DFT results

1. Co2ZrSi2 (I4/mmm), In substituting for Co, 25% In: N12 density of states within about 0.4 eV of the Fermi level 0.559 states/eV per atom